DD-PBE0 on HSE06 geometries predicts that substitutional S in diamond (C) (charge +1, spin 1/2, about C3v symmetry, nucleus: C with 4 C at 1.53 to 1.55 Å, 3.9 Å from the atom with the most spin, mean of 6 alike) has a ¹³C Fermi contact term a of 7.29 MHz, a ¹³C anisotropic hyperfine parameter b (A∥ = a + 2b) of 0.53 MHz and a N↑ − N↓ in the atom's Voronoi cell of 0.005 electrons.
PBEsol on HSE06 geometries predicts that a complex of a Mg dopant on a Si site and antisite C on the Si sublattice in 4H-SiC (4H polytype, charge +1, spin 3/2, on the hexagonal site of Si and the quasi-cubic site of Si, about Cs symmetry, nucleus: C with 3 Si at 1.85 to 1.87 Å, with the most spin) has a ¹³C Fermi contact term a of 28.5 MHz, a ¹³C anisotropic hyperfine parameter b (A∥ = a + 2b) of 17.1 MHz and a N↑ − N↓ in the atom's Voronoi cell of 0.642 electrons.